First-principles data

r²SCAN gives MoMn2P12 (molybdenum manganese phosphide) (space group C2/c) (evaluated at temperature T = 600 K) a κL of 13 W/m-K, a lattice thermal conductivity κ_pure of isotopically pure material of 14 W/m-K, a lattice thermal conductivity κL for 100 nm grains of 9.0 W/m-K, a phonon thermal diffusivity of 5.0 mm²/s, a ρc_v of 2.70 MJ/(m³ K) and a heat-capacity-weighted phonon–phonon linewidth in per cent of frequency of 0.56.
r²SCAN gives α-Ce2S3 (space group Pnma) (evaluated at temperature T = 600 K) a κ_lat (a axis) of 1.1 W/m-K, a lattice thermal conductivity along the b axis of 1.7 W/m-K and a lattice thermal conductivity along the c axis of 0.98 W/m-K.
r²SCAN gives AgGa5S8 (silver gallium sulfide) (space group P-42m) (evaluated at temperature T = 300 K) a κL of 4.0 W/m-K, a lattice thermal conductivity κ_pure of isotopically pure material of 4.0 W/m-K, a lattice thermal conductivity κL for 100 nm grains of 2.6 W/m-K, a phonon thermal diffusivity of 2.3 mm²/s, a ρc_v of 1.70 MJ/(m³ K) and a heat-capacity-weighted phonon–phonon linewidth in per cent of frequency of 1.7.
r2SCAN+U gives BaNiF4 (space group Cmc21) (at 300 K) a κ_lat (a axis) of 1.8 W/m-K, a lattice thermal conductivity along the b axis of 1.2 W/m-K and a lattice thermal conductivity along the c axis of 1.6 W/m-K.